| compound | space group | system | theory | magnetization M [μ_B/atom] |
|---|---|---|---|---|
| Al<sub>2</sub>CoIr<sub>2</sub>Ti<sub>2</sub>V | P-4m2 | P-4m2 ordering, 100% unlike pairs | BEEF-vdW | 0.47 |